{"compound": "Ag2CdSiSe2S2", "space_group": "C2", "system": "holes", "method": "r²SCAN with spin–orbit coupling", "remark": "The undoped crystal's own electrons and holes change the coefficient by 10 μV/K or more up to 10¹⁸ per cm³ at 900 K, and the second set's often at heavier doping and lower temperature too. Those values hang on the gap, and on giving electrons and holes the same relaxation time. r2SCAN usually makes a gap too narrow. HSE06 gives these bands a gap of 1.70 eV", "Seebeck coefficient at 600 K (doping 1e+18 per cm³) [μV/K]": 666, "Seebeck coefficient at 600 K (doping 1e+19 per cm³) [μV/K]": 468, "Seebeck coefficient at 600 K (doping 1e+20 per cm³) [μV/K]": 274, "Seebeck coefficient at 600 K (doping 1e+21 per cm³) [μV/K]": 116}